We ran rev-vdW-DF2 on a van der Waals heterostructure of monolayer PtSe₂ on polar monolayer Al₂Se₃ (α-In₂Se₃ structure) (1×1 overlayer on a 1×1 polar substrate strained to fit, tetrahedral side up, substrate P↑ (toward PtSe₂)) (remark: not checked against measurements) and found that its conduction band edge Ec of PtSe₂ with respect to the vacuum level beneath the polar layer is -6.097 eV.